Calculated properties

| formula | symmetry | case | method | remark | E_f [eV] |
|---|---|---|---|---|---|
| TiMoN2 | P-6m2 | neutral Mo vacancy (V_Mo), 36-atom cell, from the pure elements | r2SCAN meta-GGA | doubtful: it includes the strain energy of another functional's geometry | 2.62 |
| YLuCl6 | P-6 | neutral Cl vacancy (V_Cl) (next to 8 Cl, 2 Lu and 1 Y), 24-atom cell, from the pure elements | DFT (PBE) | doubtful: it includes the strain energy of another functional's geometry | 4.29 |
| Hf4AlN3 | P6_3/mmc | neutral Al vacancy (V_Al), 48-atom cell, from the pure elements | MACE-MPA-0 (machine-learned potential) | - | 2.26 |
| CsCl-type MnHg | Pm-3m | neutral Hg vacancy, 32-atom cell, Mn-rich | DFT (PBE) | - | 1.49 |
| FeOCl-type TiNBr | - | neutral H at an interstitial site (H_i), 24-atom cell, from the pure elements | SevenNet-0+D3(BJ) (machine-learned potential) | - | -0.11 |
| Cd3ZnS3Se | P3m1 | neutral S vacancy (site 3 of 3), 32-atom cell, from the pure elements | DFT (PBE) | - | 2.75 |
| α-cristobalite SiO2 | - | neutral O vacancy (V_O), 24-atom cell, Si-rich | DFT (PBE) | doubtful: it includes the strain energy of another functional's geometry | 0.86 |
| SnPbSi10Ge12 | P1 | neutral Si vacancy (V_Si) (site 6 of 10), 24-atom cell, from the pure elements | r2SCAN meta-GGA | - | 2.55 |